Computed values

| Formula | Space group | Theory | Volume per atom [Å³ per atom] |
|---|---|---|---|
| HfAl intermetallic | P-6m2 | GGA-PBEsol | 19.0 |